First-principles data

| formula | case | theory | B solute Bader net charge [e] | change in grain boundary normal expansion with respect to the clean boundary [angstrom] |
|---|---|---|---|---|
| (110) twin boundary in MnP-type NiSi with interstitial boron | segregant areal density 1.47 nm^-2 | r²SCAN | -1.61 | 0.10 |